First-principles data

We ran HSE06 on KNa2P (Pmmn) and found that its longest P bond length in the first coordination shell is 2.949 angstrom.

When cristobalite-type PNO (I212121) (uniaxial strain ε = +1.6% along [100]) is calculated with r2SCAN, the longest P bond length in the first coordination shell is 1.598 angstrom and the mean lateral strain ε_lat is -0.050 %.

When Ga4AlP4Sb (Imm2) is calculated with HSE06, the longest P bond length in the first coordination shell is 2.399 angstrom.

We ran r2SCAN on HgP2 (Pna21) (uniaxial strain ε = -0.75% along [001]) and found that its longest P bond length in the first coordination shell is 2.562 angstrom and its mean lateral strain ε_lat is 0.231 %.